| Crystal | Symmetry | System | Theory | Result |
|---|---|---|---|---|
| ordered GeZr0.5Ti0.5O3 | P4mm, no. 99 | - | PBE | formation energy -2.24 eV/atom |
| In2GaP2As | Imm2 | - | PBE | calculated Eg 0.17 eV |
| GdPt9Cd2 | P4/mbm | - | PBE+U | largest single-site spin moment (m_max) 6.890 μ_B |
| W2ReO9 (tungsten rhenium oxide) | P-3m1, no. 164 | (0001)-plane biaxial strain: +2.4% | PBEsol | unit cell dimension a 5.496 Å; unit-cell edge length c 6.381 Å; crystallographic density Dx 6.943 g cm⁻³; mean nearest-neighbour (NN) spacing 1.898 Å; shortest center-to-vertex distance in the O coordination polyhedron 1.892 Å; largest O–ligand distance in the first coordination shell 1.931 Å |